Computed values

Task: estimate the Stillinger-Weber (force field) result for Cd<sub>2</sub>Zn<sub>2</sub>SeTe<sub>3</sub> in Fmm2 (C2 order).
Answer: total-energy difference E − E(ordered Fmm2) 0.000 meV/atom

Task: estimate the r2SCAN+rVV10 result for Zr<sub>2</sub>PdSi<sub>2</sub> (zirconium palladium silicide) in P4/mbm (remark: doubtful: it includes the strain energy of another functional's geometry).
Answer: total energy with respect to the C2/m structure 28.00 meV/atom

Task: estimate the PET-OMat-S (machine-learned potential) result for Ti2Co4CuRh in P4/mmm (at 10 GPa).
Answer: volume per atom 11.5 Å³ per atom

Task: estimate the GGA-PBEsol result for α-Cr (-1% biaxial strain in the (001) plane) (remark: doubtful: two programs disagree under PBEsol).
Answer: imaginary refractive index (589 nm) 4.188 and imaginary refractive index (193 nm) 1.965